DFT results

the reaction CHCHCCH* + O* → CHCCHC* + OH* on Rh(100); harmonic transition-state theory on rev-vdW-DF2 (remark: this method missed its lab check on barriers); log10 of the site-normalized forward rate constant in s⁻¹ at unit coverages, 200 °C: 1.4; log10 of the site-normalized forward rate constant in s⁻¹ at unit coverages, 300 °C: 3.4; log10 of the site-normalized forward rate constant in s⁻¹ at unit coverages, 400 °C: 4.8; log10(k_rev/s⁻¹) at 300 °C, per site at unit coverages: 3.9
reaction Ir(hfac)(CO)2* + O* → Ir(CF3C(O)CC(CF3)O)(CO)2* + OH* on Ir(111) precovered with 5.0 O per nm², 1.61 nm² cell, hfac: hexafluoroacetylacetonate; harmonic transition-state theory on r2SCAN+rVV10//rev-vdW-DF2 (remark: the same calculation in rev-vdW-DF2 missed its lab check on clean surfaces' barriers; may be too fast, as any rise to the separated fragments isn't counted); log10 of the site-normalized forward rate constant in s⁻¹ at unit coverages, 200 °C: -5.4; log10 of the site-normalized forward rate constant in s⁻¹ at unit coverages, 300 °C: -2.3; log10 of the site-normalized forward rate constant in s⁻¹ at unit coverages, 400 °C: -0.1
Si2H6* + F* → SiH3SiH2* + HF* over Mo(321) at an F precoverage of 10.8 per nm², lateral cell area: 1.11 nm²; harmonic transition-state theory on rev-vdW-DF2 (remark: this method missed its lab check on clean surfaces' barriers; an adsorbate has partly split; an adsorbed state may be short-lived; it may split as it lands; the barrier may be far too high, as the path may not begin at the reactant's lowest pose); log10 of the site-normalized forward rate constant in s⁻¹ at unit coverages, 200 °C: -9.3; log10 of the site-normalized forward rate constant in s⁻¹ at unit coverages, 300 °C: -4.9; log10 of the site-normalized forward rate constant in s⁻¹ at unit coverages, 400 °C: -1.9
the reaction CH3CH(CH3)OH* → CH3CH(CH3)O* + H* on Ru(0001) precovered with 2.0 CH2CHCHCH2 per nm², 1.02 nm² cell; harmonic transition-state theory on optB88-vdW//rev-vdW-DF2 (remark: the same calculation in rev-vdW-DF2 missed its lab check on clean surfaces' barriers; may be too fast, as any rise to the separated fragments isn't counted); log10 of the forward rate constant in s⁻¹ at 200 °C: 9.0; log10 of the forward rate constant in s⁻¹ at 300 °C: 9.7; log10 of the forward rate constant in s⁻¹ at 400 °C: 10.2
bond cleavage in adsorbed SiH2N(CH3)2 yielding SiHN(CH3)2* + H* on the Mo/Si termination of tetragonal MoSi2(110); harmonic transition-state theory on r2SCAN+rVV10//rev-vdW-DF2 (remark: the same calculation in rev-vdW-DF2 missed its lab check on barriers); log10 of the forward rate constant in s⁻¹ at 200 °C: 11.3; log10 of the forward rate constant in s⁻¹ at 300 °C: 11.8; log10 of the forward rate constant in s⁻¹ at 400 °C: 12.1; log10(k_rev/s⁻¹) at 300 °C, per site at unit coverages: 10.4